Computed values

Formula & System & Theory & Remark & Result \\
\hline
wurtzite ZnO with Hf on 4.17% of the cation sites and compensating vacancies on 4.17% of the cation sites & stress-free, one quasi-random Zn44Hf2O48 cell, uniform polarization reversal through the layered hexagonal structure & HSE06 on r²SCAN+rVV10 geometries & - & calculated band gap (at the transition state) 2.61 eV \\
lithium and scandium co-doped ZnO, rocksalt phase, at 8.33% and 8.33% of the cation sites, respectively & stress-free, one quasi-random Zn40Li4Sc4O48 cell & HSE06 on r²SCAN+rVV10 geometries & this method missed its lab check & calculated band gap (counting any defect levels) 3.27 eV \\
a bilayer of HfSSe (S-Hf-Se from the bottom) on HfSSe (Se-Hf-S from the bottom) in AcB CbA stacking & sites lettered from the bottom, anions in capitals & rev-vdW-DF2 & not checked against measurements & calculated band gap 0.53 eV \\
PbZrO$_{3}$ (perovskite) & stress-free, space group R3c & HSE06 on r²SCAN+rVV10 geometries & not checked against measurements & calculated band gap 4.09 eV \\
AlGaSeTe$_{2}$ monolayer of the α-In$_{2}$Se$_{3}$ structure type, stacked Te-Al-Se-Ga-Te upward from the bottom & relaxed from a polar start, fourfold metal below and sixfold above & r²SCAN & not checked against measurements; the polar form is unstable; another form is lower than the polar one & calculated band gap 0.90 eV \\
orthorhombic Pca2_1 ZrO$_{2}$ with La and Sc on 3.12% and 3.12% of the cation sites and compensating V_O on 1.56% of the O sites & stress-free, one quasi-random Zr30LaScO63 cell, uniform polarization reversal through the tetragonal structure & HSE06 on r²SCAN+rVV10 geometries & - & calculated band gap (at the transition state) 5.10 eV \\
rock salt AlN with Li on 4.17% of the cation sites and Ta on 4.17% of the cation sites & stress-free, one quasi-random Al44Li2Ta2N48 cell & r²SCAN & the same calculation in HSE06 missed its lab check & calculated band gap (counting any defect levels) 2.25 eV \\
a (110) superlattice of perovskite BaTiO3 and BaZrO3 & 3 and 1 cation planes in turn, stress-free, space group Pmm2 & DD-PBE0 on r²SCAN+rVV10 geometries & not checked against measurements & calculated band gap 3.68 eV \\